First-principles data

crystal & space group & theory & atomic volume [Å³/atom] \\
\hline
Na20CoMo9O40 & I-4, tetragonal & r²SCAN+U & 13.2 \\